Within PET-OMat-S (machine-learned potential), Zr3Si3N8 (P-6) is found to have a lowest ω_opt(Γ) (< 0 if imaginary) of -112.5 1/cm.